DFT results

- YMg4Ag5 (P4/mmm): r2SCAN real part ε1 of the complex permittivity for 633 nm light -10, absorptive part ε2 of the complex permittivity for 633 nm light 11
- YW3B4 (Pmm2): r2SCAN real part ε1 of the complex permittivity for 633 nm light 9.3, absorptive part ε2 of the complex permittivity for 633 nm light 29
- Zr3GaC2 (P6_3/mmc): r2SCAN real part ε1 of the complex permittivity for 633 nm light 5.3, absorptive part ε2 of the complex permittivity for 633 nm light 18
- ZrAg3In (Cmcm): r2SCAN real part ε1 of the complex permittivity for 633 nm light 1.4, absorptive part ε2 of the complex permittivity for 633 nm light 20
- IrCu4Zn4 (I4/mmm): r2SCAN real part ε1 of the complex permittivity for 633 nm light -11, absorptive part ε2 of the complex permittivity for 633 nm light 23
- CaMg2In3 (P6_3/mmc): r2SCAN real part ε1 of the complex permittivity for 633 nm light -26, absorptive part ε2 of the complex permittivity for 633 nm light 22
- HoBi (Fm-3m): r2SCAN+rVV10 real part ε1 of the complex permittivity for 633 nm light 9.6, absorptive part ε2 of the complex permittivity for 633 nm light 13
- La3RhPt8 (R-3m): r2SCAN real part ε1 of the complex permittivity for 633 nm light -3.2, absorptive part ε2 of the complex permittivity for 633 nm light 24
- Mg3Ni8Sn (R3m): r2SCAN real part ε1 of the complex permittivity for 633 nm light -11, absorptive part ε2 of the complex permittivity for 633 nm light 16
- Pt2ZnGa (P4/mmm): r2SCAN real part ε1 of the complex permittivity for 633 nm light -2.5, absorptive part ε2 of the complex permittivity for 633 nm light 9.5
- Hf5Al11 (P4mm): r2SCAN real part ε1 of the complex permittivity for 633 nm light 1.7, absorptive part ε2 of the complex permittivity for 633 nm light 27
- Y2Ga6Al (P-3m1): r2SCAN real part ε1 of the complex permittivity for 633 nm light -4.2, absorptive part ε2 of the complex permittivity for 633 nm light 29
- Zr5S8 (C2/m): r2SCAN real part ε1 of the complex permittivity for 633 nm light 2.5, absorptive part ε2 of the complex permittivity for 633 nm light 3.5
- Sc4PdZn2Al (R-3m): r2SCAN real part ε1 of the complex permittivity for 633 nm light -0.81, absorptive part ε2 of the complex permittivity for 633 nm light 16
- Pd3Pt2Ga2 (C2/m): r2SCAN real part ε1 of the complex permittivity for 633 nm light -6.9, absorptive part ε2 of the complex permittivity for 633 nm light 20
- TiPt2Al2 (Pmmn): r2SCAN real part ε1 of the complex permittivity for 633 nm light 2.3, absorptive part ε2 of the complex permittivity for 633 nm light 20
- MgHf5N6 (C2/m): r2SCAN real part ε1 of the complex permittivity for 633 nm light -12, absorptive part ε2 of the complex permittivity for 633 nm light 4.5
- Ca5AuSn4 (P4/mmm): r2SCAN real part ε1 of the complex permittivity for 633 nm light -7.8, absorptive part ε2 of the complex permittivity for 633 nm light 10
- Ca2MgPt2 (Immm): r2SCAN real part ε1 of the complex permittivity for 633 nm light -2.9, absorptive part ε2 of the complex permittivity for 633 nm light 10
- Pt2AuZn4 (Cmmm): r2SCAN real part ε1 of the complex permittivity for 633 nm light -7.9, absorptive part ε2 of the complex permittivity for 633 nm light 14
- filled skutterudite SrOs4Sb12: r2SCAN real part ε1 of the complex permittivity for 633 nm light 26, absorptive part ε2 of the complex permittivity for 633 nm light 8.7
- V4Mn3Ga (Pmmm): r2SCAN real part ε1 of the complex permittivity for 633 nm light 5.7, absorptive part ε2 of the complex permittivity for 633 nm light 19
- PdTe (Imm2): r2SCAN real part ε1 of the complex permittivity for 633 nm light -14, absorptive part ε2 of the complex permittivity for 633 nm light 14
- TiIr4Al3 (I4/mmm): r2SCAN real part ε1 of the complex permittivity for 633 nm light 11, absorptive part ε2 of the complex permittivity for 633 nm light 15